Calculated properties

TlFeP3O9 (space group P1); r²SCAN+U shifted to the HSE06 gap; optical absorption edge at 1 μm⁻¹ (direct transitions only): 5.82 eV; computed E_onset − Eg: 1.80 eV; optical absorption edge at 10 μm⁻¹ (direct transitions only): 6.76 eV; linear absorption coefficient (direct transitions, 589 nm): 0.00 per μm; photovoltaic efficiency limit of a 0.5 μm film from direct optical transitions: 0.0 %
Na5Bi(P2O7)2 (space group P-1, No. 2); r²SCAN shifted to the HSE06 gap; optical absorption edge at 1 μm⁻¹ (direct transitions only): 6.16 eV; computed E_onset − Eg: 0.12 eV; optical absorption edge at 10 μm⁻¹ (direct transitions only): 6.49 eV; linear absorption coefficient (direct transitions, 589 nm): 0.00 per μm; photovoltaic efficiency limit of a 0.5 μm film from direct optical transitions: 0.0 %
RbRaNbS4 (space group P21/m, No. 11); r²SCAN+rVV10 shifted to the HSE06 gap; optical absorption edge at 1 μm⁻¹ (direct transitions only): 3.47 eV; computed E_onset − Eg: 0.24 eV; optical absorption edge at 10 μm⁻¹ (direct transitions only): 3.61 eV; linear absorption coefficient (direct transitions, 589 nm): 0.00 per μm; photovoltaic efficiency limit of a 0.5 μm film from direct optical transitions: 1.4 %
C14H15N3OS (space group P21); r²SCAN+rVV10 shifted to the HSE06 gap; optical absorption edge at 1 μm⁻¹ (direct transitions only): 3.72 eV; computed E_onset − Eg: 0.03 eV; optical absorption edge at 10 μm⁻¹ (direct transitions only): 4.29 eV; linear absorption coefficient (direct transitions, 589 nm): 0.00 per μm; photovoltaic efficiency limit of a 0.5 μm film from direct optical transitions: 0.5 %
RaPb(SO4)2 (space group Pmc21); r²SCAN shifted to the HSE06 gap+SOC; optical absorption edge at 1 μm⁻¹ (direct transitions only): 5.37 eV; computed E_onset − Eg: 0.00 eV; optical absorption edge at 10 μm⁻¹ (direct transitions only): 5.54 eV; linear absorption coefficient (direct transitions, 589 nm): 0.00 per μm; photovoltaic efficiency limit of a 0.5 μm film from direct optical transitions: 0.0 %
rubidium tellurate (space group Ama2, No. 40); r²SCAN shifted to the HSE06 gap; optical absorption edge at 1 μm⁻¹ (direct transitions only): 5.24 eV; computed E_onset − Eg: 0.54 eV; optical absorption edge at 10 μm⁻¹ (direct transitions only): 5.49 eV; linear absorption coefficient (direct transitions, 589 nm): 0.00 per μm; photovoltaic efficiency limit of a 0.5 μm film from direct optical transitions: 0.0 %
KCaPrBr6 (space group P-31c, No. 163); r²SCAN+rVV10 shifted to the HSE06 gap (remark: 4f levels left out); optical absorption edge at 1 μm⁻¹ (direct transitions only): 5.47 eV; computed E_onset − Eg: 0.09 eV; optical absorption edge at 10 μm⁻¹ (direct transitions only): 5.58 eV; linear absorption coefficient (direct transitions, 589 nm): 0.00 per μm; photovoltaic efficiency limit of a 0.5 μm film from direct optical transitions: 0.0 %
BiMgInCl6 (space group P-31c); r²SCAN+rVV10 shifted to the HSE06 gap; optical absorption edge at 1 μm⁻¹ (direct transitions only): 3.72 eV; computed E_onset − Eg: 0.13 eV; optical absorption edge at 10 μm⁻¹ (direct transitions only): 3.94 eV; linear absorption coefficient (direct transitions, 589 nm): 0.00 per μm; photovoltaic efficiency limit of a 0.5 μm film from direct optical transitions: 0.5 %